DFT results

r2SCAN ΔSCF on r2SCAN+rVV10 geometries gives a surface Al atom (bonded to 6 Ru and 3 Al, and to 2 C of the adsorbate; 0.3 Å below the adsorbate-free surface's top heavy atom) beside reacted thiophene (rearranged) on clean RuAl(110) surface (adsorbed at a surface density of 1.00 × 10¹⁴ per cm²) (remark: its lab check passed, but had no case like this; other products may be lower) an Al 2p3/2 binding energy shift relative to the substrate peak of 0.37 eV, an initial-state term of ΔEB(Al 2p3/2) relative to the substrate line of 0.33 eV and a core-hole screening contribution to the Al 2p3/2 BE shift relative to the substrate signal of 0.04 eV.